{"formula": "Zr", "sg": "P6_3/mmc", "case": "Cu diffusion via vacancies, substituting for Zr, as a complex with a vacant Zr site", "xc": "PBEsol on r2SCAN geometries", "remark": "the same calculation in r2SCAN missed its lab check on differences between solutes", "Ea for diffusion, equilibrium cv [eV]": 2.97, "activation energy of diffusion at a fixed vacancy concentration [eV]": 0.80}
{"formula": "clean NiSi(010) (Pnma setting, b the shortest axis)", "case": "Cl atom (bonded to Hf) of intact adsorbed HfCl4, at a coverage of 0.89/nm²", "xc": "r2SCAN on r2SCAN+rVV10 geometries", "remark": "the thin slab distorts; the surface is metastable, as it has a lower form", "Bader charge on Cl in the ground state [e]": -0.61, "Bader charge of Cl with the core hole (hole charge included) [e]": 0.04, "extra electrons in the adsorbate's Bader volumes with the core hole relative to the ground state (overestimate of charge transfer)": 0.59}
{"formula": "Langmuir–Hinshelwood reaction between Mo(NH)F5* and H* giving Mo(NH)F4* and HF* on Mo/N-terminated beta-Mo2N(001)", "xc": "r2SCAN+rVV10//rev-vdW-DF2", "remark": "this method puts whole depositions too far uphill; may include the slab's own magnetism", "reaction energy at infinite separation of the adsorbed species [eV]": -0.64}
{"formula": "w-AlN", "case": "Ge_Al–C_N center, most stable geometry for each charge state", "xc": "HSE06", "remark": "not checked against measurements", "trap level Et − Ev (0/-2) [eV]": 5.39, "pressure coefficient of the energy separation from the VBM up to the (0/-2) level [meV/GPa]": 26, "d(EC − ET)/dp, 0/-2 level [meV/GPa]": 18}
{"formula": "the gas-phase reaction Zn(acac)2(PH3) → Zn(acac)2 + PH3", "case": "acac: acetylacetonato", "xc": "CCSD(T)//PBE0-D3(BJ)", "remark": "not checked against measurements; a ligand is only loosely held", "bond dissociation enthalpy at 298 K [kJ/mol]": 11.7}
{"formula": "reaction TiCpCl3* + H* → TiCl3* + CpH* on N/Ti-terminated TiN(100)", "xc": "rev-vdW-DF2", "remark": "this method puts whole depositions too far uphill", "reaction energy at infinite separation of the adsorbed species [eV]": -0.16}
{"formula": "reaction Al(Me-amd)* → Al* + Me-amd* on Ir(111)", "case": "Me-amd: N,N'-dimethylacetamidinate", "xc": "r2SCAN+rVV10//rev-vdW-DF2", "remark": "this method puts whole depositions too far uphill", "reaction energy at infinite separation of the adsorbed species [eV]": 0.34}
{"formula": "substitutional Co on Ni sites at the Σ3 (112)[1-10] STGB in CsCl-structured NiAl", "case": "solute coverage 1.24 atoms/nm²", "xc": "GGA-PBEsol", "remark": "not checked against measurements; the solute's site lies off the boundary plane", "E_seg (best site, relative to the matching site in bulk NiAl, negative if bound) [eV]": -0.02}